According to r²SCAN+rVV10, the etch step (*O)SiF2(CH3) + HF(g) + NH3(g) → *OH + NH3(g) + SiF3(CH3)(g) (HF breaking the last Si-O back bond, with NH3 as the proton's relay) on hydroxylated α-cristobalite SiO2(101) (4.9 OH/nm², single silanols) (supercell cross-section 1.63 nm²) has a calculated thin-slab energy gap before the reaction step, taking surface states into account of 6.71 eV and a calculated Eg (thin slab with surface states, after the step, any gaseous product desorbed) of 6.53 eV. At the PBEsol ΔSCF on r²SCAN+rVV10 geometries level, a C atom (in C4H12NSi; bonded to 3 H and C; one of 2 alike) of reacted SiH2(NEt2)2 (split into C4H12NSi (on Si) and C4H10N (on Si)) on p(2×2) asymmetric-dimer reconstruction of clean Si(100) (coverage 0.42 × 10¹⁴ cm⁻²) (remark: its lab check passed, but had no case like this; other products may be lower) shows a C 1s binding energy (referenced to the vacuum level of the adsorbate-free surface, calibrated to one measured line) of 290.12 eV. According to HSE06 ΔSCF on r²SCAN+rVV10 geometries, a surface Zn atom (bonded to 3 F and O, and to Cl of the adsorbate; 1.3 Å below the adsorbate-free surface's top heavy atom) beside reacted TaCl5 (split into Cl4Ta (on F, O and Zn) and Cl (on Zn)) on fluorinated wurtzite ZnO(10-10), with 11.9 F per nm² (coverage 0.75 per nm²) (remark: its lab check passed, but had no case like this; the surface is metastable, as it has a lower form; its calibration, in a metal, may not carry over; other products may be lower) has a Zn 2p3/2 binding energy (referenced to the vacuum level of the adsorbate-free surface, calibrated to one measured line) of 1028.76 eV. According to HSE, Cl_ads on the Se surface of free-standing monolayer 2H-WSSe (Janus) (remark: such sites, shapes and spins missed their lab check) has a perpendicular height of the Cl atom above the sheet's outermost atomic plane for q = 0 of 2.53 Å, a net Bader charge of Cl in the 0 charge state of -0.38 e, a total magnetic moment (spin only) in charge state -1 of 0.0 μ_B, a d(Cl–Se) to the nearest neighbour at q = -1 of 3.14 Å, a perpendicular height of the Cl atom above the sheet's outermost atomic plane for q = -1 of 2.55 Å and a net Bader charge of Cl in the -1 charge state of -0.77 e.